Computed values

Q: What does r2SCAN-D4 on a saddle from the learned potential OrbMol-v2 give for the bimolecular gas-phase O-transfer step from MoBr4 + N2O to MoOBr4 + N2 (remark: not checked against measurements; DFT didn't confirm this saddle; a far lower saddle may exist)?
A: The triplet-path TS energy relative to the isolated reactants (electronic, no ZPE) is 152.2 kJ mol⁻¹.

Q: What does ωB97M-V on a saddle from the learned potential OrbMol-v2 give for the reaction of WH2F4 with H2 to form WH3F3 and HF in the gas phase (remark: not checked against measurements; DFT didn't confirm this saddle)?
A: The singlet TS electronic energy with respect to the isolated reactants is 91.4 kJ mol⁻¹.

Task: estimate the PBE0-D3(BJ) on a saddle from the learned potential OrbMol-v2 result for the gas-phase protolysis MoHCp(CO)3 + HI → MoCpI(CO)3 + H2 (remark: not checked against measurements; DFT didn't confirm this saddle).
Answer: singlet TS electronic energy with respect to the isolated reactants 116.1 kJ mol⁻¹

Task: estimate the PBE0-D3(BJ) on a saddle from the learned potential OrbMol-v2 result for the gas-phase oxidative addition CoCl2 + SiH2Cl2 → CoH(SiHCl2)Cl2 (remark: not checked against measurements; DFT didn't confirm this saddle).
Answer: transition-state electronic energy relative to the separated reactants (quartet path) 229.4 kJ/mol

Q: What does PW6B95-D3(BJ) on a saddle from the learned potential OrbMol-v2 give for the reaction of PtF6 with CH3SH to form Pt(CH3S)F5 and HF in the gas phase (remark: not checked against measurements; DFT didn't confirm this saddle; strong spin-orbit coupling is left out)?
A: The triplet-path energy of transition state 1 of 2 relative to the isolated reactants (electronic, no ZPE) is -179.7 kJ mol⁻¹.

Q: What does PBE0-D3(BJ) on a saddle from the learned potential OrbMol-v2 give for the vapor-phase oxidative addition (OA) step RhCl(CO) + Cl2 → RhCl3(CO) (remark: not checked against measurements; DFT didn't confirm this saddle)?
A: The triplet-path TS energy relative to the isolated reactants (electronic, no ZPE) is 18.9 kJ mol⁻¹.

Task: estimate the r2SCAN-D4 on a saddle from the learned potential OrbMol-v2 result for the gas-phase oxidative addition Ru(tmm)(CO)2 + Cl2 → Ru(tmm)Cl2(CO)2 (tmm: trimethylenemethane) (remark: not checked against measurements; DFT didn't confirm this saddle).
Answer: singlet TS electronic energy with respect to the isolated reactants -14.8 kJ mol⁻¹

Task: estimate the PW6B95-D3(BJ) on a saddle from the learned potential OrbMol-v2 result for the gas-phase addition RuOF4 + SiH2Cl2 → Ru(SiH2ClO)ClF4 (remark: not checked against measurements; DFT didn't confirm this saddle).
Answer: triplet-path TS energy relative to the isolated reactants (electronic, no ZPE) 123.8 kJ mol⁻¹

Q: What does PBE0-D3(BJ) on a saddle from the learned potential OrbMol-v2 give for the gas-phase oxygen transfer Rh(hfac)(CO)2 + N2O → RhO(hfac)(CO)2 + N2 (hfac: hexafluoroacetylacetonate) (remark: not checked against measurements; DFT didn't confirm this saddle; a far lower saddle may exist)?
A: The singlet TS electronic energy with respect to the isolated reactants is 215.4 kJ mol⁻¹.

Q: What does r2SCAN-D4 on a saddle from the learned potential OrbMol-v2 give for the gas-phase addition of H2S to RuO4 to form RuO3(OH)(SH) (remark: not checked against measurements; DFT didn't confirm this saddle)?
A: The singlet TS electronic energy with respect to the isolated reactants is 90.6 kJ mol⁻¹.

Task: estimate the ωB97M-V on a saddle from the learned potential OrbMol-v2 result for the gas-phase ligand exchange SiCl(CH3)3 + SiCl(CH3)3 → SiCl2(CH3)2 + Si(CH3)4 (remark: not checked against measurements; DFT didn't confirm this saddle).
Answer: electronic energy of the transition state for step 2 of 2 on the singlet pathway relative to the separated reactants 209.4 kJ mol⁻¹

Q: What does ωB97M-V on a saddle from the learned potential OrbMol-v2 give for the gas-phase reaction MoOCl4 + Si(OH)3(Si(OH)3) → MoO(Si(OH)3)Cl3 + SiCl(OH)3 (second reactant: a molecular model of an oxygen vacancy, which is an Si-Si bond; surface modeled: silica) (remark: not checked against measurements; DFT didn't confirm this saddle)?
A: The singlet TS electronic energy with respect to the isolated reactants is 100.3 kJ mol⁻¹.

Task: estimate the ωB97M-V on a saddle from the learned potential OrbMol-v2 result for the reaction of Nb(OH)3Cl2 with H2O to form Nb(OH)4Cl and HCl in the gas phase (remark: not checked against measurements; DFT didn't confirm this saddle).
Answer: electronic energy of the transition state for step 2 of 2 on the singlet pathway relative to the separated reactants -4.5 kJ mol⁻¹

Q: What does r2SCAN-D4 on a saddle from the learned potential OrbMol-v2 give for the gas-phase ligand exchange Pt(CH3)2(cod) + AlH(CH3)2 → PtH(CH3)(cod) + Al(CH3)3 (cod: 1,5-cyclooctadiene) (remark: not checked against measurements; DFT didn't confirm this saddle)?
A: The electronic energy of the transition state for step 2 of 2 on the singlet pathway relative to the separated reactants is -76.9 kJ mol⁻¹.

Task: estimate the PW6B95-D3(BJ) on a saddle from the learned potential OrbMol-v2 result for the gas-phase reaction Ru(C2H5)Cp(CO)2 + SiF(OH)(OSiH3)2 → Ru(OSiF(OSiH3)2)Cp(CO)2 + C2H6 (second reactant: a molecular model of a silanol beside a fluoride; surface modeled: silica) (remark: not checked against measurements; DFT didn't confirm this saddle).
Answer: electronic energy of the transition state for step 2 of 2 on the singlet pathway relative to the separated reactants 97.4 kJ mol⁻¹

Q: What does PW6B95-D3(BJ) on a saddle from the learned potential OrbMol-v2 give for the reaction of PtCl2(CO)2 with CH3SH to form Pt(CH3S)Cl(CO)2 and HCl in the gas phase (remark: not checked against measurements; DFT didn't confirm this saddle)?
A: The singlet TS electronic energy with respect to the isolated reactants is 36.3 kJ mol⁻¹.

Q: What does PBE0-D3(BJ) on a saddle from the learned potential OrbMol-v2 give for the insertion B(CH3)3(g) + SiCl2(g) → CH3B(CH3)SiCl2CH3(g) (remark: not checked against measurements; DFT didn't confirm this saddle)?
A: The singlet TS electronic energy with respect to the isolated reactants is -32.2 kJ mol⁻¹.

Q: What does ωB97M-V on a saddle from the learned potential OrbMol-v2 give for the gas-phase oxidative addition Pt(CH3)2(CO)2 + Cl2 → Pt(CH3)2Cl2(CO)2 (remark: not checked against measurements; DFT didn't confirm this saddle)?
A: The singlet TS electronic energy with respect to the isolated reactants is 128.6 kJ mol⁻¹.

Q: What does PBE0-D3(BJ) on a saddle from the learned potential OrbMol-v2 give for the vapor-phase abstraction reaction of SiCl(CH3)3 with fluorine atoms producing SiCl(CH2)(CH3)2 and HF (remark: not checked against measurements; DFT didn't confirm this saddle)?
A: The ΔE_el(TS) vs. isolated reactants for the S = 1/2 path is -3.0 kJ mol⁻¹.

Task: estimate the r2SCAN-D4 on a saddle from the learned potential OrbMol-v2 result for the gas-phase ligand exchange Rh(acac)(cod) + SiH2Cl2 → RhH(cod) + SiHCl2OC(CH3)(CHC(CH3)(O)) (acac: acetylacetonate, cod: 1,5-cyclooctadiene) (remark: not checked against measurements; DFT didn't confirm this saddle).
Answer: singlet TS electronic energy with respect to the isolated reactants 106.9 kJ mol⁻¹

Task: estimate the PBE0-D3(BJ) on a saddle from the learned potential OrbMol-v2 result for the reaction of Hf(CH3O)4 with HBr to form Hf(CH3O)3Br and CH3OH in the gas phase (remark: not checked against measurements; DFT didn't confirm this saddle).
Answer: singlet TS electronic energy with respect to the isolated reactants -32.6 kJ mol⁻¹